Simulation summary

- gaseous OsO2Cl2⁻, doublet, anion of: dichlorodioxoosmium: ωB97X-D3(BJ) Hirshfeld charge on the Os atom 0.40 e, Hirshfeld charge on each O atom -0.39 e, Hirshfeld charge on each Cl atom -0.31 e, Hirshfeld spin population on the Os atom 0.52, Hirshfeld spin population on each O atom 0.23, Hirshfeld spin population on each Cl atom 0.00